Simulation summary

Within r2SCAN+rVV10, an inhibitor layer of hexafluoroacetylacetone (enol) (bound by Hhfac + NH2* → C5HO2F6* + NH3) on non-crystalline Si3N4 with 4.3 surface NH2 and 4.3 surface NH per square nanometer (surface cell area 1.16 nm²) (remark: this method missed its lab check on layers' densities and losses; one patch of a glass that a learned potential made; the slab has a lower form) is found to have a maximum coverage before sites run out or added molecules gain over 0.5 eV less than the first of 1.7 molecules per nm².

An inhibitor layer of benzotriazole (bound by benzotriazole → C6H4N3* + ½ H2) on bare Cu(111) surface (surface cell area 1.48 nm²) was studied in rev-vdW-DF2//r2SCAN+rVV10 (remark: r2SCAN+rVV10 missed its lab check on layers' densities and losses), where its maximum coverage before sites run out or added molecules gain over 0.7 eV less than the first equals 4.7 molecules per nm².

An inhibitor layer of FC6H4NH2 (bound by FC6H4NH2 → C6H5NF* + H*, opening a bond of the surface) on methylated amorphous SiO2 (a model of SiOCH), with 2.8 Si-CH3 and 1.4 OH per nm² (1.45 nm² cell) was studied in HSE06-D3(BJ)//r2SCAN+rVV10 (remark: r2SCAN+rVV10 missed its lab check on layers' densities and losses; one patch of a glass that a learned potential made; the slab may have a lower form; this layer may not form), where its maximum coverage before sites run out or added molecules gain over 0.7 eV less than the first equals 1.4 molecules per nm².

Within optB88-vdW//r2SCAN+rVV10, an inhibitor layer of 1,3-dimethylimidazol-2-ylidene (bound by IMe → C5H7N2* + ½ H2) on bare W(110) (1.48 nm² cell) (remark: r2SCAN+rVV10 missed its lab check on layers' densities and losses; the full layer is bonded otherwise than a lone molecule) is found to have a maximum coverage before sites run out or added molecules gain over 2.0 eV less than the first of 4.0 molecules per nm².